Calculated properties

transition-state theory on ωB97M-V//r2SCAN+rVV10 run on amorphous SiO2 surface bearing 4.1 OH groups per nm², reaction O-H* + MoO2Cl2 → O-MoO2Cl* + HCl at a full inhibitor layer of pinacolborane (bound by HBpin + H* → BC6H12O2* + H2; 2.8 per nm²), surface cell area 1.45 nm², p = 10 Pa (remark: not checked against measurements; one patch of a glass that a learned potential made; the reference layer relaxed to a lower form; the slab has a lower form; with estimated vibrations) finished: log10 of the site-normalised net rate (s⁻¹) at 250 °C, parallel reactions not considered = -11.3, log10 of the site-normalised net rate (s⁻¹) at 400 °C, parallel reactions not considered = -8.8, log10 of the site-normalised net rate (s⁻¹) at 550 °C, parallel reactions not considered = -7.2